DFT results

Calculations on the zinc hafnium tantalum oxide ZnHfTa2O8 (#15) with r2SCAN meta-GGA yield a theoretical density of 8.79 g/cm³, an energy relative to competing phases of -4 meV per atom and an E_coh of 6.92 eV/atom.
Calculations on NiAs-type barium monoxide (#194) with r²SCAN0 yield a calculated band-gap energy of 4.80 eV. As measured, BaO (Fm-3m) has a band gap of 4.2 eV (single crystal).
With r²SCAN+rVV10, we obtain for the cadmium beryllium telluride CdBeTe2 (#9) a bulk modulus K of 51 GPa.
With r²SCAN+rVV10, we obtain for a thallium(I) tungstate(0 1 -1) slab (#2) a surface energy per unit area of 0.39 J/m^2.
Calculations on Be on Al's site in InAlS3 (P61) with the study of a defect (r²SCAN, along one configuration coordinate) yield a RT width of the acceptor PL band of 0.46 eV and a Huang-Rhys factor of the defect of 16.8.
Calculations on the barium aluminum carbide BaAl2C2 (#11) with r2SCAN meta-GGA yield a volume of 16.3 Å³/atom.
Calculations on Ca12Si3O20H4 (#114) with GGA-PBEsol yield a heat of formation of -2.78 eV/atom.
Calculations on the calcium lanthanum oxide Ca9La2O12 (#164) with HSE06 hybrid DFT yield a heat of formation of -3.00 eV/atom.
Calculations on the gold rhenium nitride AuReN2 (#194) with r2SCAN meta-GGA yield a volume of 11.7 Å³/atom.
With r²SCAN+rVV10, we obtain for TlCrReO8 (P-3) a volume of 16.0 Å³/atom.
With r2SCAN meta-GGA, we obtain for the (112) surface of NiB (I41/amd) (no spin) a surface energy per unit area of 1.57 J/m^2.
With the study of doping limits (r²SCAN+rVV10, against HSE06's band edges), we obtain for SiB3N4 (#166) an EF − EV at the p-type doping limit of 2.50 eV, an n-type pinning energy below the CBM of 1.32 eV and a larger of the doping-limit offsets EC − E_lim(n) and E_lim(p) − EV of 2.50 eV.
Calculations on CsCaSb (P4/nmm) with r²SCAN+rVV10, for its lowest face yield a specific surface energy of 0.19 J/m^2 and a surface IP of 2.45 eV.
Calculations on the sodium indium antimonide Na3InSb2 (#72) with HSE06 hybrid DFT yield a calculated band-gap energy of 0.63 eV.
Calculations on the indium zirconium sulfide InZr3S6 (#148) with r²SCAN+rVV10 yield a volume of 26.1 Å³/atom.
Calculations on CaNb3O6 (Immm) with r2SCAN meta-GGA yield a shear modulus G of 95 GPa and a Young's modulus of 244 GPa.